Computed values

## Zn6SeTe5 (R3)
MACE-MPA-0+D3(BJ) (machine-learned potential) results
remark: without LO-TO splitting
ω_max(Γ): 199 cm^-1

## orthorhombic Sb2Se3 (Pnma)
sX-LDA results
theoretical E_gap: 1.17 eV
measured: band gap = 1.2 eV (orthorhombic)

## intermetallic TiMo7 (P4/mmm)
SCAN+rVV10 results
density of states within about 0.2 eV of the Fermi energy: 0.478 states/eV per atom

## AlIn3Se4 (Pm-3m), on the lattice of AlIn3Te4
MVS results
density of states within about 0.2 eV of the Fermi energy: 0.511 states/eV per atom

## CdCuZn2 (P4/mmm)
DFT (PBEsol) results
bulk modulus: 96 GPa

## Ag6AsPS8 (Pm), -2.4% uniaxial strain along [100], other dimensions held
DD-PBE0 results
theoretical E_gap: 1.82 eV

## intermetallic YPdAg4 (F-43m)
optB86b-vdW results
density of states within about 0.2 eV of the Fermi energy: 0.632 states/eV per atom

## Sr3OS2 (P-3m1)
SevenNet-l3i5 (machine-learned potential) results
lowest optical phonon frequency at Γ (imaginary shown as negative): 74.95 cm^-1

## HfSnO4 (Cmmm), at 7.5 GPa
r2SCAN meta-GGA results
remark: without LO-TO splitting
ω_max(Γ): 825 cm^-1

## YAu2Ge2 (yttrium gold germanide) (I4/mmm), at 3 GPa
r2SCAN+SOC results
volume per atom: 19.1 Å³ per atom

## SrNi2Al3 (P6/mmm)
DFT (PBEsol) results
elastic tensor component C33: 150.8 GPa
elastic tensor component C44: 61.81 GPa
Poisson's ratio ν_H in the Hill approximation: 0.283
longitudinal wave speed c_L in a polycrystal: 5.778 km/s
v_t (polycrystal): 3.177 km/s
Debye temperature from elastic constants: 411.2 K

## intermetallic TiRhCuSn (F-43m)
HSE06 hybrid DFT results
remark: doubtful: it includes the strain energy of another functional's geometry
formation enthalpy: -0.61 eV/atom

## Rb4SSe (R-3m)
HSE06 hybrid DFT results
theoretical E_gap: 2.85 eV

## Zn4SSe3 (P3m1), (0001) in-plane biaxial strain of -1.5%
HSE06 hybrid DFT results
volume per atom: 21.9 Å³ per atom

## FrFeF6 (francium iron fluoride) (R-3m)
DFT (PBEsol) results
remark: doubtful: two programs disagree under PBEsol
volume per atom: 18.0 Å³ per atom

## Y2GeS (R-3m)
PET-OMat-S (machine-learned potential) results
bulk modulus: 70 GPa